Simulation summary

W in place of Hf at the 180° domain wall on (100) in polar orthorhombic (Pca21) HfO2, with the tetragonal pattern kept and the polar layers in register, charge +2, defect at (0, 0, 0) of the non-polar parent's cell, one defect per 51 Å² of wall, wall moving with oxygen staying in its cation tetrahedron / r2SCAN+rVV10 (remark: not checked against measurements; depends on the cell's width) / intrinsic domain-wall motion barrier (no defect) for the same wall area 0.308 eV
bare Co(0001), surface Co atom (bonded to 9 Co, and to C of the adsorbate; level with the adsorbate-free surface's top heavy atom) beside intact adsorbed benzotriazole, coverage 1.19 per nm² / r2SCAN+rVV10 / shortest Co-Co bond distance 2.38 Å / longest Co-Co bond distance 2.53 Å / Co–C bond length to the adsorbate 2.35 Å